HISS predicts that the point defect Pd_Rh in Y4Rh (I-42d) (substitution level 1/6) (remark: doubtful) has a density of states within about 0.4 eV of the Fermi level of 0.756 states/eV per atom and a largest spin moment on one atom of 0.091 μB. HISS predicts that the (001) surface of Fe2Co3Ni4 (C2/m) (10.5 Å film) (remark: doubtful: the run may have ended in a false, metastable or unconverged electronic or spin state) has a work function of 4.5 eV. HSE06 predicts that a (100)-oriented surface of MgZn2Se2Te (Imm2) (slab thickness = 8.3 Å) has an electron affinity of 3.2 eV. rMS-RPBEl gives La5CoAu2 (Pbam) a density of states within about 0.4 eV of the Fermi level of 1.029 states/eV per atom. N12 predicts that the point defect Al_La^× in LaMnAl3 (Pm-3m) (40-atom host supercell) has a density of states within about 0.4 eV of the Fermi level of 0.427 states/eV per atom. r2SCAN predicts that the point defect N_i^× in Sc6AlN7 (R-3) (28-atom supercell, elemental reference states) has a formation energy of 3.2 eV. LDA gives Sc3Ru2Cu (P4/mmm) a density of states within about 0.2 eV of the Fermi level of 0.601 states/eV per atom. r2SCAN predicts that a (010)-oriented surface of Pb5CdSe6 (C2/m) (slab thickness = 6.4 Å) (remark: doubtful: the gap is so narrow that the bands may be crossed or inverted) has a computed smallest direct gap of 0.301 eV. PBEsol predicts that SrYAuS3 (P2_1/m) has a volume of 23 Å³/atom. r2SCAN+D3(BJ) predicts that Ag4SiSe4 (Cm) has an electron effective mass of 0.24 m_e. r2SCAN predicts that a (10-10)-oriented surface of Ag5Cu4 (P31m) (slab thickness = 8.3 Å) has a mean distance to the nearest neighbour of 2.556 Å, a distance between the film's outermost nuclei of 7.061 Å and a shortest distance between two atoms of 2.415 Å. PBEsol predicts that the point defect Lu_Sc (14-fold site) in Sc2Pd (Fd-3m) (substitution level 1/16) has a substitution energy of 0.0 eV.